With GGA-PBEsol, we obtain for Zr2IrCo (P4/mmm) a density of 10.80 g/cm^3, a ⟨dNN⟩ of 2.789 angstrom, a lattice parameter a of 4.479 angstrom, a cell parameter along the c axis of 3.324 angstrom and an average Zr-site bond length (8 nearest neighbors) of 2.789 angstrom.